revPBE gives AlGa<sub>2</sub>P<sub>2</sub>Sb (Imm2, orthorhombic) ((001)-plane biaxial strain: -2.25%) (remark: doubtful) a m<sub>h</sub>* (harmonic average over directions) of 0.206 m_0.
DFT (PBE) gives SiGe (C2/m, monoclinic) a m<sub>h</sub>* (harmonic average over directions) of 0.126 m_0.
r2SCAN+rVV10 predicts that zirconium tetrachloride (ZrCl<sub>4</sub>) (P2/c, monoclinic) (remark: doubtful) has a m<sub>h</sub>* (harmonic average over directions) of 1.844 m_0.
r2SCAN+D3(BJ) gives PbSi<sub>3</sub>C<sub>4</sub> (Pmm2, orthorhombic) a m<sub>h</sub>* (harmonic average over directions) of 0.661 m_0.
r2SCAN meta-GGA predicts that GeSi<sub>7</sub>C<sub>8</sub> (R3m, rhombohedral) ((0001)-plane biaxial strain: +1.6%) has a m<sub>h</sub>* (harmonic average over directions) of 0.628 m_0, a strain energy of 9.841 meV/atom and an average in-plane normal stress (+ tensile, − compressive) of 9.060 GPa.
r2SCAN meta-GGA gives hafnium titanate (HfTiO<sub>4</sub>) (P-42<sub>1</sub>m, tetragonal) (-1% [100] uniaxial strain) a m<sub>h</sub>* (harmonic average over directions) of 2.334 m_0.
DFT (PBEsol) gives TiGeSi<sub>2</sub>O<sub>8</sub> (P3m1, trigonal) (remark: doubtful) a m<sub>h</sub>* (harmonic average over directions) of 1.904 m_0.
PBEsol+D3(BJ) predicts that Zn<sub>3</sub>Mg<sub>2</sub>O<sub>5</sub> (Cm, monoclinic) ([010]–[001] shear strain: +3%) has a m<sub>h</sub>* (harmonic average over directions) of 0.780 m_0.
RPBE gives MgCdSnGeO6 (R3) a m<sub>h</sub>* (harmonic average over directions) of 2.043 m_0.
DFT (PBE) gives Ba<sub>2</sub>H<sub>3</sub>NSe<sub>6</sub> (P-62m, hexagonal) (remark: doubtful: the gap is so narrow that the bands may be inverted) a m<sub>h</sub>* (harmonic average over directions) of 1.056 m_0.
SCC-DFTB (tight binding) predicts that lonsdaleite silicon ((10-10)-plane biaxial strain: -0.5%) has a m<sub>h</sub>* (harmonic average over directions) of 0.215 m_0, a strain energy of 0.681 meV/atom and an average in-plane normal stress (+ tensile, − compressive) of -1.078 GPa. Experiment gives unstrained Si (phase not stated) a hole mass of 0.16 m_e (lowest hole mass).
PBEsol+SOC predicts that an atomically thin sheet of SnGeSe<sub>2</sub> (isotropic in-plane strain of +4%) has a m<sub>h</sub>* (harmonic average over directions) of 0.319 m_0.
DFT (PBE) predicts that wurtzite CdS (P63mc) has a m<sub>h</sub>* (harmonic average over directions) of 0.329 m_0. Measurements on it find a hole mass of 0.8 m_e (300 K).
GLLB-SC predicts that OsSb2 (Pnnm) (+2% uniaxial strain along [100]) has a m<sub>h</sub>* (harmonic average over directions) of 0.378 m_0.
DFT (PBE) gives NbGaSr<sub>2</sub>N<sub>4</sub> (P4mm, tetragonal) a m<sub>h</sub>* (harmonic average over directions) of 0.730 m_0.
DFT (PBEsol) predicts that copper(I) selenide (Cu<sub>2</sub>Se) (Pn-3m, cubic) (remark: doubtful) has a m<sub>h</sub>* (harmonic average over directions) of 0.691 m_0. Measurements on Cu2Se (α, Fm-3m) find a hole mass of 0.5 m_e.
DFT (PBE) predicts that ZnMgO<sub>2</sub> (Pmmn, orthorhombic) (+3.6% [001] uniaxial strain) has a m<sub>h</sub>* (harmonic average over directions) of 1.354 m_0, a strain energy of 8.202 meV/atom and a σ<sub>uniaxial</sub> (tensile > 0) of 7.319 GPa.
r2SCAN meta-GGA predicts that GaAlIn2S6 (R3) has a m<sub>h</sub>* (harmonic average over directions) of 0.682 m_0.
GLLB-SC gives Ga<sub>3</sub>InP<sub>4</sub> (Cm, monoclinic) ((100)-plane biaxial strain: +2.4%) a m<sub>h</sub>* (harmonic average over directions) of 0.249 m_0.
DFT (PBEsol) gives CuAu-ordered GaAlN2 (P-4m2) a m<sub>h</sub>* (harmonic average over directions) of 0.510 m_0, a Hill-averaged shear modulus G<sub>H</sub> of 112.1 GPa, a Young's modulus (Voigt–Reuss–Hill average) of 282.2 GPa, a stiffness matrix element C11 of 383.5 GPa and a stiffness matrix element C12 of 51.52 GPa.
DFT-LDA predicts that Zr<sub>2</sub>PbBaO<sub>6</sub> (Cm, monoclinic) (remark: doubtful) has a m<sub>h</sub>* (harmonic average over directions) of 1.607 m_0.
PBE+D3(BJ) gives Ge<sub>5</sub>SiN<sub>8</sub> (I-4, tetragonal) ((001)-plane biaxial strain: +1%) (remark: doubtful) a m<sub>h</sub>* (harmonic average over directions) of 1.481 m_0.
GLLB-SC gives silica (SiO<sub>2</sub>) (Ama2, orthorhombic) (remark: doubtful) a m<sub>h</sub>* (harmonic average over directions) of 5.099 m_0.
DFT-LDA gives InGaS2 (P63mc) a m<sub>h</sub>* (harmonic average over directions) of 0.254 m_0.